As measured, In0.25Ga0.75As (alloy, F-43m) has a band gap of 1.18 eV (film, strained on GaAs, optical measurement). According to HSE06, ordered In₀.₂₅Ga₀.₇₅As in I4̄2m has a calculated direct gap Eg^dir of 0.99 eV.

According to r2SCAN+U, CaCu2O2 in Pnma has a calculated direct gap Eg^dir of 2.13 eV.